monoclinic Ag1 In2 Sb1 Te2 [No. 8], germanium on the indium site, substitution level 1/12 by DFT-r2SCAN -> substitution energy E_sub 1.4 eV